Q: What does hybrid DFT (HSE06) give for Mg on Hf's site next to W on Hf's site in monoclinic HfO2 [P21/c] (charge +1, spin 1/2, about C1 symmetry, nucleus: Mg with 7 O at 2.01 to 2.41 Å, part of the defect, 2.16 Å from the atom with the most spin) (remark: this charge is never the stable one; the isotropic part lacks core polarization)?
A: The ²⁵Mg A-tensor eigenvalue closest to zero is 1.66 MHz, the intermediate-magnitude principal value of the ²⁵Mg hyperfine tensor is 2.40 MHz and the ²⁵Mg principal hyperfine coupling constant of largest magnitude is 2.44 MHz.